Formula & Space group & Theory & Reflectance (450 nm) [%] & Reflectance (550 nm) [%] & Reflectance (633 nm) [%] & Reflectance (650 nm) [%] \\
\hline
intermetallic Y₂Pd₃AuSn₄ & P4̄m2, no. 115 & r2SCAN & 45 & 49 & 54 & 56 \\
intermetallic SrRh₄Ga₆ & P6̄m2, no. 187 & r2SCAN & 59 & 60 & 64 & 64 \\
intermetallic Li₂IrIn & F4̄3m, no. 216 & r2SCAN & 58 & 64 & 69 & 70 \\
intermetallic Sr₂IrPt₃Sn₄ & P4̄m2, no. 115 & r2SCAN & 44 & 61 & 64 & 64 \\
intermetallic MgNbPd₂ & P4/mmm, no. 123 & r2SCAN & 46 & 61 & 64 & 64 \\
intermetallic Fe₂Ni₉Ga & P4/mmm, no. 123 & r2SCAN & 64 & 69 & 70 & 70 \\
Sc3Ir7B2 & Cmmm & r2SCAN & 53 & 50 & 51 & 52 \\
Y₂AsS & R3̄m, no. 166 & r2SCAN & 25 & 17 & 8 & 5 \\